First-principles data

monoclinic NaZn(CO3)(OH) (space group Pc), 300 K / r2SCAN meta-GGA / phonon thermal conductivity in the a direction inside one 100 nm grain: 2.2 W m-1 K-1 / b-axis κ_ph within one 100 nm crystallite: 1.1 W m-1 K-1
orthorhombic Cu3VO6 (space group Cmc21), 300 K / r2SCAN meta-GGA / phonon thermal conductivity in the a direction inside one 100 nm grain: 1.9 W m-1 K-1 / b-axis κ_ph within one 100 nm crystallite: 0.83 W m-1 K-1 / phonon thermal conductivity in the c direction inside one 100 nm grain: 3.2 W m-1 K-1
orthorhombic YBO2Se (space group Cmc21), 300 K / r2SCAN meta-GGA / phonon thermal conductivity in the a direction inside one 100 nm grain: 2.8 W m-1 K-1 / b-axis κ_ph within one 100 nm crystallite: 1.4 W m-1 K-1 / phonon thermal conductivity in the c direction inside one 100 nm grain: 8.0 W m-1 K-1
rhombohedral KIn(CO3)2 (space group R-3), 300 K / r2SCAN meta-GGA / phonon thermal conductivity in the a direction inside one 100 nm grain: 3.0 W m-1 K-1 / b-axis κ_ph within one 100 nm crystallite: 3.0 W m-1 K-1 / phonon thermal conductivity in the c direction inside one 100 nm grain: 1.1 W m-1 K-1
triclinic KAlH4P4O14 (space group P-1), 300 K / r²SCAN+rVV10 / phonon thermal conductivity in the a direction inside one 100 nm grain: 2.6 W m-1 K-1 / b-axis κ_ph within one 100 nm crystallite: 1.8 W m-1 K-1 / phonon thermal conductivity in the c direction inside one 100 nm grain: 2.3 W m-1 K-1
trigonal manganese(II) hexacyanoruthenate(II) (space group P-31m), 300 K / r2SCAN meta-GGA / phonon thermal conductivity in the a direction inside one 100 nm grain: 2.5 W m-1 K-1 / b-axis κ_ph within one 100 nm crystallite: 2.5 W m-1 K-1 / phonon thermal conductivity in the c direction inside one 100 nm grain: 3.3 W m-1 K-1
baryte (barium sulfate), 300 K / r2SCAN meta-GGA / phonon thermal conductivity in the a direction inside one 100 nm grain: 1.1 W m-1 K-1 / b-axis κ_ph within one 100 nm crystallite: 0.98 W m-1 K-1 / phonon thermal conductivity in the c direction inside one 100 nm grain: 0.83 W m-1 K-1
orthorhombic lithium dihydrogen phosphate (space group Pna21), 300 K / r2SCAN meta-GGA / phonon thermal conductivity in the a direction inside one 100 nm grain: 2.2 W m-1 K-1 / b-axis κ_ph within one 100 nm crystallite: 2.7 W m-1 K-1 / phonon thermal conductivity in the c direction inside one 100 nm grain: 2.7 W m-1 K-1
triclinic Ca(HSeO3)2·H2O (space group P-1), 300 K / r2SCAN meta-GGA / phonon thermal conductivity in the c direction inside one 100 nm grain: 1.9 W m-1 K-1
NZP-type calcium zirconium phosphate, 300 K / r2SCAN meta-GGA / phonon thermal conductivity in the c direction inside one 100 nm grain: 1.1 W m-1 K-1
monoclinic AgCO3 (space group C2/c), 300 K / r2SCAN meta-GGA / b-axis κ_ph within one 100 nm crystallite: 4.2 W m-1 K-1 / phonon thermal conductivity in the c direction inside one 100 nm grain: 1.3 W m-1 K-1
monoclinic silica (space group P21/c), 300 K / r2SCAN meta-GGA / phonon thermal conductivity in the a direction inside one 100 nm grain: 3.7 W m-1 K-1 / b-axis κ_ph within one 100 nm crystallite: 5.4 W m-1 K-1 / phonon thermal conductivity in the c direction inside one 100 nm grain: 4.2 W m-1 K-1
trigonal Sr2(CN2)F2 (space group P-3m1), 300 K / r2SCAN meta-GGA / phonon thermal conductivity in the a direction inside one 100 nm grain: 6.1 W m-1 K-1 / b-axis κ_ph within one 100 nm crystallite: 6.1 W m-1 K-1 / phonon thermal conductivity in the c direction inside one 100 nm grain: 3.1 W m-1 K-1
monoclinic Sr2Co(BO3)2 (space group C2/m), 300 K / r²SCAN+U / phonon thermal conductivity in the a direction inside one 100 nm grain: 3.0 W m-1 K-1 / b-axis κ_ph within one 100 nm crystallite: 3.0 W m-1 K-1 / phonon thermal conductivity in the c direction inside one 100 nm grain: 2.6 W m-1 K-1
SrAl2O(BO3)2 (space group R-3c), at 300 K / r2SCAN meta-GGA / phonon thermal conductivity in the a direction inside one 100 nm grain: 3.1 W m-1 K-1 / b-axis κ_ph within one 100 nm crystallite: 3.1 W m-1 K-1 / phonon thermal conductivity in the c direction inside one 100 nm grain: 2.5 W m-1 K-1
CuSO4·H2O (space group P-1), at 300 K / r2SCAN meta-GGA / phonon thermal conductivity in the a direction inside one 100 nm grain: 3.2 W m-1 K-1
LaP5O14 (space group P21/c), at 300 K / r2SCAN meta-GGA / phonon thermal conductivity in the a direction inside one 100 nm grain: 1.7 W m-1 K-1 / b-axis κ_ph within one 100 nm crystallite: 0.61 W m-1 K-1 / phonon thermal conductivity in the c direction inside one 100 nm grain: 1.2 W m-1 K-1
monoclinic CaMnTi(PO4)3 (space group Cc), 300 K / r²SCAN+U / phonon thermal conductivity in the a direction inside one 100 nm grain: 1.6 W m-1 K-1 / b-axis κ_ph within one 100 nm crystallite: 1.5 W m-1 K-1
Sn3W(PO4)6 (space group R3), at 300 K / r2SCAN meta-GGA / phonon thermal conductivity in the a direction inside one 100 nm grain: 1.3 W m-1 K-1 / b-axis κ_ph within one 100 nm crystallite: 1.3 W m-1 K-1 / phonon thermal conductivity in the c direction inside one 100 nm grain: 1.1 W m-1 K-1
KAlP4O12 (space group C2/m), at 300 K / r2SCAN meta-GGA / phonon thermal conductivity in the a direction inside one 100 nm grain: 2.1 W m-1 K-1 / phonon thermal conductivity in the c direction inside one 100 nm grain: 2.3 W m-1 K-1
Sr2(SO3)(SO4) (space group Cm), at 300 K / r2SCAN meta-GGA / phonon thermal conductivity in the a direction inside one 100 nm grain: 1.6 W m-1 K-1 / b-axis κ_ph within one 100 nm crystallite: 1.7 W m-1 K-1 / phonon thermal conductivity in the c direction inside one 100 nm grain: 2.1 W m-1 K-1
orthorhombic CaCoSi4O10 (space group Ccce), 300 K / r²SCAN+U / phonon thermal conductivity in the a direction inside one 100 nm grain: 2.2 W m-1 K-1 / b-axis κ_ph within one 100 nm crystallite: 2.2 W m-1 K-1 / phonon thermal conductivity in the c direction inside one 100 nm grain: 0.99 W m-1 K-1
monoclinic sodium cobalt phosphate (space group P21/c), 300 K / r²SCAN+U / phonon thermal conductivity in the a direction inside one 100 nm grain: 1.6 W m-1 K-1 / b-axis κ_ph within one 100 nm crystallite: 1.8 W m-1 K-1 / phonon thermal conductivity in the c direction inside one 100 nm grain: 2.0 W m-1 K-1
triclinic AgAlSi3O8 (space group P-1), 300 K / r2SCAN meta-GGA / phonon thermal conductivity in the a direction inside one 100 nm grain: 1.9 W m-1 K-1